Calculated properties

transition-state theory on RPBE//r²SCAN+rVV10 predicts that the reaction O-H* + GaMe3 → O-GaMe2* + CH4 (first ligand exchange) on amorphous SiO₂ with 4.1 × 10¹⁴ OH groups/cm² (1.45 nm² supercell) (remark: r2SCAN+rVV10 missed its lab check on barriers; one patch of a glass that a learned potential made) has a log10 of the rate of crossing the barrier in s⁻¹ (from the gas at 1 Torr, per free site, 100 °C) of -7.5, a log10 of the rate of crossing the barrier in s⁻¹ (from the gas at 1 Torr, per free site, 200 °C) of -5.9, a log10 of the rate of crossing the barrier in s⁻¹ (from the gas at 1 Torr, per free site, 300 °C) of -4.8 and a log10 of the rate of crossing the barrier in s⁻¹ (from the gas at 1 Torr, per free site, 400 °C) of -4.1.
transition-state theory on rev-vdW-DF2//r²SCAN+rVV10 predicts that the reaction Si2H6(g) → SiH3* + SiH3* (dissociative adsorption) at the two atoms of one dimer (bare Si and bare Si) on otherwise Cl-covered Si(001)-2×1 (2.36 nm² cell) (remark: r2SCAN+rVV10 missed its lab check on barriers) has a log10 of the rate of crossing the barrier in s⁻¹ (from the gas at 1 Torr, per free site, 400 °C) of 2.4, a log10 of the rate of crossing the barrier in s⁻¹ (from the gas at 1 Torr, per free site, 600 °C) of 2.2, a log10 of the rate of crossing the barrier in s⁻¹ (from the gas at 1 Torr, per free site, 800 °C) of 2.2, a log10 of the rate of crossing the barrier in s⁻¹ (from the gas at 1 Torr, per free site, 1000 °C) of 2.2, a log10 of the rate constant of crossing the barrier in s⁻¹ (from the adsorbed state, 400 °C) of 8.5 and a log10 of the rate constant of crossing the barrier in s⁻¹ (from the adsorbed state, 600 °C) of 9.3.